When the reaction Ti(N(CH3)2)2(NH2)* → Ti(N(CH3)2)2* + NH2* on N/Ti-terminated TiN(100) is calculated with rev-vdW-DF2 (remark: this method puts whole depositions too far uphill), the reaction energy E_rxn, non-interacting separate adsorbates is 1.08 eV. We ran optB88-vdW//rev-vdW-DF2 on the reaction CHNH2* → CNH2* + H* on Si-terminated IrSi(011) (axes b < a < c) (remark: not checked against measurements) and found that its reaction energy E_rxn, non-interacting separate adsorbates is 0.19 eV. When the reaction AlH(CH3)2F* → AlH(CH3)2* + F* on Al/Ir-terminated IrAl(110) is calculated with optB88-vdW//rev-vdW-DF2 (remark: this method puts whole depositions too far uphill; a bond is so stretched that an adsorbate may be little more than its pieces), the reaction energy E_rxn, non-interacting separate adsorbates is 0.86 eV. We ran RPBE//rev-vdW-DF2 on the decomposition of surface-bound AlH3Cl to surface-bound AlH2Cl and hydrogen adatom on W(110) (remark: this method puts whole depositions too far uphill) and found that its reaction energy E_rxn, non-interacting separate adsorbates is -0.24 eV. When the reaction N-H* + Mo(NMe2)4 → N-Mo(NMe2)3* + HNMe2 (Mo(NMe2)4 = tetrakis(dimethylamido)molybdenum) on AlN(0001), with NH2 on three in four of the top Al atoms and NH3 on the rest (1.00 nm² cell) is calculated with r2SCAN+rVV10 (remark: not checked against measurements; a structure isn't fully relaxed; its electronic state is in doubt; the polar slab has an unscreened field), the energy change of reaction from isolated reactants to adsorbed products is -0.70 eV and the reaction energy for desorption of the gaseous product is 0.41 eV. We ran RPBE//rev-vdW-DF2 on the reaction Al(CH3)2BrCl* → Al(CH3)BrCl* + CH3* on Al-terminated Al3Ta(110) (remark: this method puts whole depositions too far uphill) and found that its reaction energy E_rxn, non-interacting separate adsorbates is -0.28 eV. We ran r2SCAN+rVV10//rev-vdW-DF2 on the decomposition of surface-bound CH3N to surface-bound CH3 and nitrogen adatom on Rh(111) (remark: not checked against measurements; the slab's lower magnetic state isn't used) and found that its reaction energy E_rxn, non-interacting separate adsorbates is 0.16 eV. We ran r2SCAN+rVV10//rev-vdW-DF2 on the fragmentation of adsorbed SiFN(CH3)2 into N(CH3)2 and SiF adspecies on Si-terminated t-WSi2(112) (remark: not checked against measurements; the surface itself rearranges) and found that its reaction energy E_rxn, non-interacting separate adsorbates is 0.02 eV.